crystal	symmetry	lab value	theory	calculated energy gap [eV]
orthorhombic Ge1 Li2 S4 Zn1	No. 31	Ge1 Li2 S4 Zn1 (α, orthorhombic): band gap 4.07 eV	G0W0 with spin-orbit coupling	4.08
ZnB6N6	P-1	-	HSE06	0.52